Calculated properties

At the rev-vdW-DF2 level, the reaction CCCH2CH2CHO* + O* → CCCH2CH2CO* + OH* on the Ir(100) surface shows a d(C–H) at the transition state for the bond being cleaved of 1.27 Å, a H-O bond length in the transition state (forming bond) of 1.34 Å, a ν_imag of the transition state (magnitude, slab frozen) of 1085 1/cm, a q_ads(TS), net Bader charge of -1.31 e and a zero-point energy correction to the forward activation energy of -0.05 eV.
At the rev-vdW-DF2 level, CHCHCHC(a) → CCHCHC(a) + H(a) on the Rh(100) facet shows a d(C–H) at the transition state for the bond being cleaved of 1.48 Å, a ν_imag of the transition state (magnitude, slab frozen) of 693 1/cm, a q_ads(TS), net Bader charge of -0.68 e and a zero-point energy correction to the forward activation energy of -0.14 eV.